At the transition-state theory on optB88-vdW//r2SCAN+rVV10 level, the reaction [C6H5N]H* + Ru(EtCp)2 → [C6H5N]Ru(EtCp)* + EtCpH (Ru(EtCp)2 = bis(ethylcyclopentadienyl)ruthenium) at a full inhibitor layer of aniline (bound by aniline → C6H6N* + H*; 2.7 per nm²) on Al2O3 (amorphous, bare surface) (1.11 nm² cell, gas at 10 Pa) (remark: not checked against measurements; an unconfirmed saddle; one patch of a glass that a learned potential made; with estimated vibrations) shows a Arrhenius activation energy of the reaction from the adsorbed state (250 °C) of 3.70 eV, a log10 of the rate constant of the reaction from the adsorbed state in s⁻¹ (250 °C) of -22.0, a log10 of the reverse rate constant in s⁻¹ (250 °C) of -0.2 and a log10 of the reaction probability per collision (250 °C) of -25.4.
At the rev-vdW-DF2//r2SCAN+rVV10 level, the reaction [C7H5O2]* + Ru(tmm)(CO)3 → [C7H5O2]Ru(tmm)(CO)2* + CO (Ru(tmm)(CO)3 = tricarbonyl(trimethylenemethane)ruthenium) at a full inhibitor layer of benzoic acid (bound by PhCOOH → C7H5O2* + ½ H2; 5.6 per nm²) on bare TiN(100) (1.78 nm² cell) (remark: not checked against measurements; a structure isn't fully relaxed; from a constrained structure, not a true saddle; its electronic state is in doubt; other bonds change too) shows a transition-state energy (relative to the separated reactants) of 15.65 eV and an activation barrier (from the adsorbed state) of 15.98 eV.
According to transition-state theory on r2SCAN+rVV10, Mo(CO)6 adsorbed on a full inhibitor layer of iodoethane (bound by EtI → C2H5* + I*; 2.6 per nm²), less one molecule per cell, on clean Mo(110) (1.54 nm² cell) (remark: not checked against measurements; it binds more strongly between the inhibitors; with estimated vibrations) has a Arrhenius activation energy of molecular desorption (250 °C) of 0.78 eV, a log10 of the prefactor of molecular desorption in s⁻¹ (250 °C) of 20.5, a log10 of the rate constant of molecular desorption in s⁻¹ (150 °C) of 11.2 and a log10 of the rate constant of molecular desorption in s⁻¹ (250 °C) of 13.0.
According to r2SCAN+rVV10, the reaction Hf(NMe2)4 → Hf(NMe2)3* + NMe2* (Hf(NMe2)4 = tetrakis(dimethylamido)hafnium) at a full inhibitor layer of aniline (bound by aniline → C6H6N* + ½ H2; 3.3 per nm²) on clean Ru(10-10) (0.92 nm² cell) (remark: r2SCAN+rVV10's magnetism here may be an artefact; the inhibitors move aside, over an unknown barrier) has a reacting Hf-N distance at the transition state of 2.97 Å, a reacting Hf-Ru distance at the transition state of 4.19 Å and a reacting N-Ru distance at the transition state of 2.07 Å.